Computed values

PBE0-D3(BJ)//ωB97X-D3(BJ) predicts that dissociative electron attachment to gas-phase NiOF yielding O⁻ and NiF (remark: not checked against measurements) has an E_th (thermochemical, 0 K) of 2.61 eV.
PBE0-D3(BJ)//ωB97X-D3(BJ) predicts that the gas-phase ion-pair formation e⁻ + FeCl2(CO)3 → FeCl2(CO)2⁻ + CO⁺ + e⁻ (remark: not checked against measurements; a ground state's spin is unsure) has an E_th (thermochemical, 0 K) of 11.55 eV.
PBE0-D3(BJ)//ωB97X-D3(BJ) predicts that neutral loss of SiCl3 on electron ionization of gaseous In(SiCl3)Cl2 (products: InCl2⁺ + SiCl3 + 2 e⁻) (remark: not checked against measurements) has an E_th (thermochemical, 0 K) of 10.57 eV.
B2GP-PLYP-D3(BJ)//ωB97X-D3(BJ) predicts that dissociative electron attachment to gas-phase TaF(NH2) yielding F⁻ and Ta(NH2) (remark: not checked against measurements; a ground state's spin is unsure; spin-contaminated) has an E_th (thermochemical, 0 K) of 3.18 eV.
ωB97M-V//ωB97X-D3(BJ) gives the gas-phase ion-pair formation e⁻ + SnMeF2 → SnF2⁻ + CH3⁺ + e⁻ (remark: not checked against measurements) an E_th (thermochemical, 0 K) of 9.43 eV.
ωB97M-V//ωB97X-D3(BJ) gives the gas-phase dissociative ionization e⁻ + C4H2 → C2H⁺ + C2H + 2 e⁻ (parent molecule: butadiyne) an E_th (thermochemical, 0 K) of 18.65 eV.
ωB97M-V//ωB97X-D3(BJ) gives the dissociative (e,2e) reaction of gas-phase TeO2F2 leading to neutral TeOF2 and the O⁺ ion (remark: not checked against measurements) an E_th (thermochemical, 0 K) of 15.51 eV.
ωB97M-V//ωB97X-D3(BJ) gives the gas-phase dissociative electron attachment e⁻ + InCl2(NMe2) → InCl2 + NMe2⁻ (remark: not checked against measurements) an E_th (thermochemical, 0 K) of 1.90 eV.
PBE0-D3(BJ)//ωB97X-D3(BJ) predicts that the gas-phase dissociative electron attachment e⁻ + SiH3(nPr) → SiH3⁻ + nPr (remark: not checked against measurements) has an E_th (thermochemical, 0 K) of 2.13 eV.
PBE0-D3(BJ)//ωB97X-D3(BJ) predicts that the gas-phase ion-pair formation e⁻ + SiH2(OMe2) → SiH(OMe2)⁺ + H⁻ + e⁻ (remark: not checked against measurements) has an E_th (thermochemical, 0 K) of 8.62 eV.
ωB97M-V//ωB97X-D3(BJ) predicts that the gas-phase dissociative ionization e⁻ + WO2(NMe2) → WO(NMe2)⁺ + O + 2 e⁻ (remark: not checked against measurements; a ground state's spin is unsure; spin-contaminated) has an E_th (thermochemical, 0 K) of 14.64 eV.
PBE0-D3(BJ)//ωB97X-D3(BJ) gives dissociative electron attachment to gas-phase Al(O)H yielding O⁻ and AlH (remark: not checked against measurements) an E_th (thermochemical, 0 K) of 3.66 eV.
r2SCAN-D4//ωB97X-D3(BJ) predicts that the gas-phase dissociative electron attachment e⁻ + Hf(NMe2)3(OiPr) → Hf(NMe2)3⁻ + OiPr (remark: not checked against measurements) has an E_th (thermochemical, 0 K) of 5.06 eV.
CCSD(T)//ωB97X-D3(BJ) gives the electron-induced heterolytic cleavage COBr2 → COBr⁺ + Br⁻ in the gas phase (remark: not checked against measurements) an E_th (thermochemical, 0 K) of 7.36 eV.
CCSD(T)//ωB97X-D3(BJ) gives the dissociative (e,2e) reaction of gas-phase CH2SiH3 leading to neutral SiH2CH2 and the H⁺ ion (parent molecule: silylmethyl radical) (remark: not checked against measurements) an E_th (thermochemical, 0 K) of 15.94 eV.
B2GP-PLYP-D3(BJ)//ωB97X-D3(BJ) predicts that the gas-phase dissociative ionization e⁻ + AsHEt → AsEt + H⁺ + 2 e⁻ (remark: not checked against measurements) has an E_th (thermochemical, 0 K) of 16.40 eV.